First-principles data

V₃Te₄ (C2/m) / GGA-PBEsol / net magnetic moment μ 0.00 μB per atom